Computed values

Within PBEsol+DMFT, Ni3PdPt2 [P2/m, #10] is found to have a highest long-lived on-site d-electron moment in the paramagnetic (PM) phase of 0.380 Bohr magnetons, a largest instantaneous d-electron local moment of 1.059 Bohr magnetons and a mass enhancement m*/m of 1.768.

Within PBEsol+DMFT, CrIrTiZn [F-43m, #216] (-2% [001] uniaxial strain) is found to have a highest long-lived on-site d-electron moment in the paramagnetic (PM) phase of 3.076 Bohr magnetons and a largest instantaneous d-electron local moment of 3.384 Bohr magnetons.

Within PBEsol+DMFT, IrMn3RhS8 [Cm, #8] (under 4 GPa pressure) is found to have a highest long-lived on-site d-electron moment in the paramagnetic (PM) phase of 4.130 Bohr magnetons and a largest instantaneous d-electron local moment of 4.217 Bohr magnetons.

Fe5GaSn2 [P4/mmm] was studied in PBEsol+DMFT, where its highest long-lived on-site d-electron moment in the paramagnetic (PM) phase equals 2.498 Bohr magnetons and its largest instantaneous d-electron local moment equals 2.699 Bohr magnetons.